DFT results

| compound | space group | functional | calculated lowest unoccupied minus highest occupied band energy on the Brillouin-zone sampling grid (can exceed the band gap, 0 if smaller than 0.1 eV) [eV] |
|---|---|---|---|
| GdPtIn4 | Pmma | PBE+U | 0.00 |
| GeMnNa2O5 | No. 129 | PBE+U | 1.17 |